Calculated properties

formula; space group; theory; remark; ΔH_mix relative to TiFeO3 (R-3) and TiCoO3 (R-3) [meV atom⁻¹]
Ti2FeCoO6; R3; PBE; doubtful; -17.55